{"compound": "amorphous HfO2 with 6.7 OH per nm²", "system": "reaction O-H* + HfCl4 → O-HfCl3* + HCl at a full inhibitor layer of 1,2-ethanedithiol (bound by ethanedithiol + OH* → C2H5S2* + H2O; 3.3 per nm²), 1.19 nm² cell, gas at 10 Pa", "method": "transition-state theory on HSE06-D3(BJ)//r2SCAN+rVV10", "remark": "not checked against measurements; an unconfirmed saddle; one patch of a glass that a learned potential made; with estimated vibrations", "base-10 logarithm of the unimolecular rate constant from the adsorbed state in s⁻¹ at 250 °C": 2.2}
{"compound": "bare Cu(111)", "system": "reaction Si(OH)(OtBu)3 → C12H27O4Si* + H* (by O-H scission; Si(OH)(OtBu)3 = tris(tert-butoxy)(hydroxy)silane), 1.48 nm² cell, gas at 10 Pa", "method": "transition-state theory on rev-vdW-DF2//r2SCAN+rVV10", "remark": "this method missed its lab check on sticking probabilities; assumes that the H is carried off", "log10 of the net rate per site in s⁻¹ at 150 °C, for this reaction in the absence of competing ones": -0.3, "log10 of the net rate per site in s⁻¹ at 250 °C, for this reaction in the absence of competing ones": -0.6, "log10 of the net rate per site in s⁻¹ at 350 °C, for this reaction in the absence of competing ones": -0.7, "log10 of the net rate per site in s⁻¹ at 450 °C, for this reaction in the absence of competing ones": -0.8}
{"compound": "O-covered TiN(111) (1 ML O in the sites the next N layer would occupy), 1/3 of the O carrying H", "system": "reaction O-[C6H11]* + HfCl4 → O-HfCl3* + [C6H11]Cl at a full inhibitor layer of 3-hexyne (bound by hexyne + H* → C6H11*; 3.1 per nm²), in-plane cell area 1.62 nm², pressure of the gas 10 Pa", "method": "transition-state theory on optB88-vdW//r2SCAN+rVV10", "remark": "not checked against measurements; from a constrained structure, not a true saddle; the final products' energy is unknown; with estimated vibrations", "log10 of the net rate per site in s⁻¹ at 150 °C, for this reaction in the absence of competing ones": -48.6, "log10 of the net rate per site in s⁻¹ at 250 °C, for this reaction in the absence of competing ones": -39.6, "log10 of the net rate per site in s⁻¹ at 350 °C, for this reaction in the absence of competing ones": -33.5}
{"compound": "bare Ru(0001)", "system": "reaction Ru(EtCp)2 → C14H17Ru* + H* (by C-H scission; Ru(EtCp)2 = bis(ethylcyclopentadienyl)ruthenium) at a full inhibitor layer of phenylphosphonic acid (bound by PhPO3H2 → PC6H6O3* + ½ H2; 1.9 per nm²), 1.57 nm² cell, gas at 10 Pa", "method": "transition-state theory on optB88-vdW//r2SCAN+rVV10", "remark": "not checked against measurements; assumes that the H is carried off; with estimated vibrations", "log10 of the net rate per site in s⁻¹ at 150 °C, for this reaction in the absence of competing ones": -8.6, "log10 of the net rate per site in s⁻¹ at 250 °C, for this reaction in the absence of competing ones": -7.1, "log10 of the net rate per site in s⁻¹ at 350 °C, for this reaction in the absence of competing ones": -6.2}
{"compound": "amorphous SiO2 surface with an OH density of 4.1 nm⁻²", "system": "reaction O-H* + Ru(EtCp)2 → O-Ru(EtCp)* + EtCpH (Ru(EtCp)2 = bis(ethylcyclopentadienyl)ruthenium) at a full inhibitor layer of phenol (bound by phenol + OH* → C6H5O* + H2O; 4.1 per nm²), less one molecule per cell,, simulation cell cross-section 1.45 nm²", "method": "rev-vdW-DF2//r2SCAN+rVV10", "remark": "not checked against measurements; from a constrained structure, not a true saddle; one patch of a glass that a learned potential made; the slab has a lower form", "transition-state level, with the zero of energy at the separated reactants [eV]": 5.28, "energy barrier with respect to the adsorbed state [eV]": 6.06}
{"compound": "clean W(110)", "system": "reaction ZrCl4 → ZrCl3* + Cl* at a full inhibitor layer of aniline (bound by aniline → C6H6N* + ½ H2; 2.7 per nm²), in-plane cell area 1.48 nm², pressure of the gas 10 Pa", "method": "transition-state theory on r2SCAN+rVV10", "remark": "not checked against measurements; the product can fall back, so it assumes a further step that takes 1 s; with estimated vibrations", "log10 of the net rate per site in s⁻¹ at 150 °C, for this reaction in the absence of competing ones": 1.7, "log10 of the net rate per site in s⁻¹ at 250 °C, for this reaction in the absence of competing ones": -1.3, "log10 of the net rate per site in s⁻¹ at 350 °C, for this reaction in the absence of competing ones": -3.3}
{"compound": "a-Si3N4 slab terminated by NH2 (4.3 nm⁻²) and NH (4.3 nm⁻²)", "system": "reaction [C9H21NO3Si]H* + Hf(NMe2)4 → [C9H21NO3Si]Hf(NMe2)3* + HNMe2 (Hf(NMe2)4 = tetrakis(dimethylamido)hafnium) at a full inhibitor layer of (3-aminopropyl)triethoxysilane (bound by APTES → SiC9H22NO3* + H*; 1.7 per nm²), in-plane cell area 1.16 nm², pressure of the gas 10 Pa", "method": "transition-state theory on ωB97M-V//r2SCAN+rVV10", "remark": "not checked against measurements; an unconfirmed saddle; its edge-sharing tetrahedra may be unusually reactive; one patch of a glass that a learned potential made; the reference layer relaxed to a lower form; the separated products may be too high; the slab has a lower form; with estimated vibrations", "log10 of the net rate per site in s⁻¹ at 150 °C, for this reaction in the absence of competing ones": -3.5, "log10 of the net rate per site in s⁻¹ at 250 °C, for this reaction in the absence of competing ones": -4.3, "log10 of the net rate per site in s⁻¹ at 350 °C, for this reaction in the absence of competing ones": -4.9}